Calculated properties

Cs3RbAg2P2 [Pm]; PBEsol; directionally averaged hole effective mass (harmonic mean) 1.151 m_0; G_Hill 8.02 GPa; Hill-averaged Young's modulus 21.28 GPa; Poisson's ratio (Voigt–Reuss–Hill average) 0.327; longitudinal wave velocity of the polycrystalline aggregate 2.530 km/s
MgAl2Se4 [Fd-3m]; r2SCAN; directionally averaged hole effective mass (harmonic mean) 0.640 m_0
Cs4Na2AsP [P-6m2]; r2SCAN; directionally averaged hole effective mass (harmonic mean) 2.659 m_0
Ge3S5Se [Cm]; r²SCAN+rVV10 (remark: doubtful); directionally averaged hole effective mass (harmonic mean) 0.489 m_0
BiSbTe2Cl2 [Pm]; rVV10; directionally averaged hole effective mass (harmonic mean) 0.673 m_0; G_Hill 14.22 GPa; Hill-averaged Young's modulus 36.35 GPa; Poisson's ratio (Voigt–Reuss–Hill average) 0.278
Cs2Sn2Br5Cl [Pmc21]; PBEsol; directionally averaged hole effective mass (harmonic mean) 1.129 m_0; highest Gamma-point phonon wavenumber of the calculated cell 175.6 cm-1
MgCu2GeSe4 [I-42m]; rSCAN; directionally averaged hole effective mass (harmonic mean) 0.248 m_0
Cs2Cd2SSe2 [C2/m]; optB88-vdW (remark: doubtful); directionally averaged hole effective mass (harmonic mean) 0.768 m_0
CuBi3O6 [P2/m]; PBEsol+U (remark: doubtful); directionally averaged hole effective mass (harmonic mean) 1.394 m_0
CoIr3Sb4TeSe3 [R3]; MS2; directionally averaged hole effective mass (harmonic mean) 0.394 m_0
Zn2Al3InO8 [R-3m]; r2SCAN; directionally averaged hole effective mass (harmonic mean) 1.771 m_0; highest Gamma-point phonon wavenumber of the calculated cell 716.4 cm-1; energy relative to the composition-weighted average of ZnAl2O4 and ZnIn2O4 in their Fd-3m forms 51.30 meV atom⁻¹
CsKAg2ZrS4 [P2]; PBEsol (remark: doubtful); directionally averaged hole effective mass (harmonic mean) 0.775 m_0
CaAlAsO [P63mc]; PBEsol; directionally averaged hole effective mass (harmonic mean) 0.322 m_0; G_Hill 42.81 GPa; Hill-averaged Young's modulus 107.2 GPa; elastic stiffness constant C11 141.0 GPa; elastic stiffness constant C12 49.23 GPa
RbHgBiBr3Cl3 [P1]; MS-PBEl (remark: doubtful); directionally averaged hole effective mass (harmonic mean) 6.546 m_0
Cu2ZnSiS2Se2 [Fmm2]; LDA (VWN) (remark: doubtful); directionally averaged hole effective mass (harmonic mean) 0.327 m_0
AgCuAl2S4 [I-42m]; AM05+U; directionally averaged hole effective mass (harmonic mean) 0.553 m_0
KMgVO4 [Cmcm]; SCAN; directionally averaged hole effective mass (harmonic mean) 2.095 m_0
Rb2AsPSe6 [Imm2]; HSE06 (remark: doubtful); directionally averaged hole effective mass (harmonic mean) 0.914 m_0
RbInS2 [I4/mcm]; TASK; directionally averaged hole effective mass (harmonic mean) 0.991 m_0
KTlS5 [Cm]; LDA; directionally averaged hole effective mass (harmonic mean) 1.189 m_0; G_Hill 10.66 GPa; Hill-averaged Young's modulus 27.07 GPa; Poisson's ratio (Voigt–Reuss–Hill average) 0.269; longitudinal wave velocity of the polycrystalline aggregate 2.903 km/s
KSr2AsO [P4/mmm]; LDA; directionally averaged hole effective mass (harmonic mean) 0.260 m_0
BeCd4SSe4 [R3m]; PBEsol; directionally averaged hole effective mass (harmonic mean) 0.238 m_0
MgSiO3 [R32]; PBEsol; directionally averaged hole effective mass (harmonic mean) 2.696 m_0; G_Hill 129.1 GPa; Hill-averaged Young's modulus 323.0 GPa; elastic stiffness constant C11 378.4 GPa; elastic stiffness constant C12 149.9 GPa [experiment: MgSiO3 (perovskite): shear modulus 175 GPa (aggregate average, Brillouin spectroscopy); MgSiO3 (phase not stated): Young's modulus 90 GPa (ceramic)]
GaB2NP2 [P3m1]; r2SCAN; directionally averaged hole effective mass (harmonic mean) 0.362 m_0